CaMgAl intermetallic in Cmcm, no. 63 was studied in r²SCAN, where its total magnetic moment per atom equals 0.0 μB per atom. VO(OH)2 (vanadyl hydroxide) in Imm2, no. 44 was studied in r²SCAN+U+rVV10 (remark: the magnetic order is undecided), where its total magnetic moment per atom equals 0.0 μB per atom. Within GGA-PBE, 2H-CuScO2 in P63/mmc is found to have a total magnetic moment per atom of 0.0 μB per atom. W3O8Cl2 in P6mm, no. 183 was studied in r²SCAN, where its total magnetic moment per atom equals 0.0 μB per atom. Within r²SCAN, OsUPN in P4/nmm, no. 129 is found to have a total magnetic moment per atom of 0.4 μB per atom. Within GGA-PBE, ZrFeOF5 in Imma, no. 74 is found to have a total magnetic moment per atom of 0.0 μB per atom. Ca5V4O9 in C2/m was studied in GGA-PBEsol, where its total magnetic moment per atom equals 0.0 μB per atom. CaPd2Tl in P63/mmc was studied in GGA-PBE, where its total magnetic moment per atom equals 0.0 μB per atom.